First-principles data

ordered Cs0.5K1.5Se3 (No. 8) | DFT (LDA) | volume: 28.8 Å³/atom
In2CS (P3m1), (11-20) surface, 7.6 Å film | DFT (PBE) | surface energy: 0.73 J/m2
ThCr2Si2-type BaPd2As2, (100)-oriented surface, slab thickness = 4.4 Å | PET-OMAD-S (machine-learned potential) | surface energy: 0.64 J/m2
Tl3AsSe2S (Cm), neutral As vacancy, 28-atom cell | DFT (PBE) | calculated widest gap near the Fermi level: 0.648 eV | calculated gap between filled and empty levels: 0.000 eV
AgSbI4 (P3m1), Zn substituting for Sb, 1 in 4 | PBE+D3(BJ) | lattice constant a: 4.247 Å | lattice constant c: 12.65 Å | mean distance from the doped site to its 6 nearest neighbours: 2.927 Å | change in volume per atom: -1.662 %
MnCoBi3Sb (No. 6) | SevenNet-l3i5 (machine-learned potential) (remark: doubtful: it relaxed to a cell whose proportions differ from the given one's by over 8%) | shear modulus (Hill average): 19.68 GPa | Young's modulus (Hill average): 53.31 GPa | highest zone-centre vibration of the computed cell: 201.7 cm⁻¹ | energy of mixing from MnCoSb4 and MnCoBi4 in the P2/m structure: 8.521 meV/atom
Sc3AlGa4S12 (No. 146) | hybrid DFT (HSE06) | calculated band gap: 2.15 eV
wurtzite SiGe (P63mc), (10-10) surface, 10.1 Å film, hydrogen-capped | HSE06@PBE | ionization energy: 4.75 eV